ωB97M-V/SMD//B3LYP-D4 predicts that the wet-chemical oxidation of silicon by an aqueous HF/H2O2 mixture as modeled at the Si-Si bond of the SiH2(SiH3)-SiH3 cluster (one-step oxidation mechanism, with 3 additional explicit waters, etchant as a preformed complex at 1 M) (remark: this method missed its lab check) has a relative electronic energy of the pre-reactive complex (separated reactants set to zero) of -14.8 kJ/mol, an electronic energy of the transition state relative to the separated reactants (2 Si-O bonds form, Si-Si breaks, O-O breaks and 2 H transfers) of 86.2 kJ/mol and an electronic energy of the product complex relative to the isolated reactants of -520.0 kJ/mol.